Simulation summary

| Formula | System | Theory | Remark | Result |
|---|---|---|---|---|
| clean Pt(111) | ordered monolayer of the phosphonic acid C4H11O3P (R-PO(OH)2 → RPO3H* + ½ H2, R = butyl) | BEEF-vdW on rev-vdW-DF2 geometries | not checked against measurements; a small difference, which magnifies errors; at one density or more, includes a rearrangement of the surface | grafting energy per additional molecule between grafting densities of 4.28 and 5.00 nm⁻² (negative = favourable) 0.1 eV |
| clean Ag(111) | ordered monolayer of the carboxylic acid C7HF5O2 (R-COOH → RCOO* + ½ H2, R = pentafluorophenyl) | optB88-vdW on rev-vdW-DF2 geometries | not checked against measurements; a small difference, which magnifies errors | grafting energy per additional molecule between grafting densities of 2.78 and 3.47 nm⁻² (negative = favourable) -1.5 eV; grafting energy per additional molecule between grafting densities of 3.47 and 3.97 nm⁻² (negative = favourable) -1.4 eV |
| bare Rh(111) | ordered monolayer of the carboxylic acid C13H23F3O2 (R-COOH → RCOO* + ½ H2, R = 12,12,12-trifluorododecyl) | optB88-vdW on rev-vdW-DF2 geometries | not checked against measurements; a small difference, which magnifies errors | grafting energy per additional molecule between grafting densities of 3.22 and 4.02 nm⁻² (negative = favourable) -2.9 eV; grafting energy per additional molecule between grafting densities of 4.02 and 4.60 nm⁻² (negative = favourable) -1.7 eV |
| bare Re(0001) | ordered monolayer of the phosphonic acid C12H27O3P (R-PO(OH)2 → RPO3H* + ½ H2, R = dodecyl) | optB88-vdW on rev-vdW-DF2 geometries | not checked against measurements; a small difference, which magnifies errors | grafting energy per additional molecule between grafting densities of 3.81 and 4.36 nm⁻² (negative = favourable) -4.3 eV; grafting energy per additional molecule between grafting densities of 4.36 and 5.08 nm⁻² (negative = favourable) -3.6 eV |
| clean (100) facet of MgO | ordered monolayer of the sulfonic acid C4H10O3S (R-SO3H → RSO3* + H*, R = butyl, H* on a surface anion) | optB88-vdW on rev-vdW-DF2 geometries | not checked against measurements; a small difference, which magnifies errors | grafting energy per additional molecule between grafting densities of 3.25 and 3.79 nm⁻² (negative = favourable) -0.2 eV; grafting energy per additional molecule between grafting densities of 3.79 and 4.55 nm⁻² (negative = favourable) -3.8 eV |
| clean Ir(111) | ordered monolayer of C6H6O (R-OH → RO* + ½ H2, R = phenyl) | optB88-vdW on rev-vdW-DF2 geometries | not checked against measurements; a thicker slab probably binds a little more strongly; a small difference, which magnifies errors | grafting energy per additional molecule between grafting densities of 4.49 and 5.24 nm⁻² (negative = favourable) 0.4 eV |
| clean Pd(111) | ordered monolayer of the carboxylic acid C19H38O2 (R-COOH → RCOO* + ½ H2, R = octadecyl) | r2SCAN+rVV10 on rev-vdW-DF2 geometries | not checked against measurements; r2SCAN+rVV10's magnetism here may be an artefact; a small difference, which magnifies errors | grafting energy per additional molecule between grafting densities of 3.81 and 4.36 nm⁻² (negative = favourable) -2.3 eV; grafting energy per additional molecule between grafting densities of 4.36 and 5.09 nm⁻² (negative = favourable) -0.6 eV |
| bare monoclinic HfO2(001) | ordered monolayer of the phosphonic acid C11H26NO3P (R-PO(OH)2 → RPO3H* + H*, R = 11-aminoundecyl, H* on a surface anion) | optB88-vdW on rev-vdW-DF2 geometries | not checked against measurements; the surface may rebuild to a lower form; a small difference, which magnifies errors; at one density or more, protons moved, so the layer isn't quite the equation's product; at one density or more, includes a rearrangement of the surface | grafting energy per additional molecule between grafting densities of 2.53 and 3.79 nm⁻² (negative = favourable) -4.6 eV |